First-principles data

Ag3SbO4 (No. 218) | DFT (PBE) | mass density 6.619 g/cm³ | mean distance to the closest neighbouring atom 2.101 angstrom | lattice constant a 6.346 angstrom | mean Sb-site bond distance (CN = 4) 1.929 angstrom